1. MgSiAs₂ (Pna2₁, No. 33): LDA electron effective mass m* 0.37 m_e
2. CoNiSi2 (Pmm2): PBE V/N 11.5 Å³/atom
3. ordered HfSi₀.₅Ge₀.₅ (C2/m, No. 12): r2SCAN ρ 10.52 g/cm³, ⟨d_NN⟩ 2.695 Å, lattice parameter a 4.929 Å, unit-cell edge length b 3.888 Å, lattice parameter c 7.541 Å, cell angle beta (conventional cell) 90.21 deg
4. ScLaSi₂O₇ (C2, No. 5), +1.6% biaxial strain in the (010) plane: PBE electron effective mass m* 2.62 m_e